First-principles data

Cd5ZnSeS3Te2 in Cm by rev-vdW-DF2 => energy relative to the composition-weighted average of Cd5ZnSe4Te2 and Cd5ZnS4Te2 in their Cm forms -1.033 meV per atom